Measurements on LiNbO3 (R3c) find a size of the birefringence of 0.0919 (single crystal, at 600 nm) and a refractive index of 2.3 (at 488 nm, 298 K). HSE06, of the electrons alone, at long wavelengths gives paraelectric lithium niobate a birefringence of 0.095 and a refractive index of 2.276.
r2SCAN+rVV10 predicts that NaPb2BiTe4 (P2/m, #10) has a volume of 33 Å³/atom.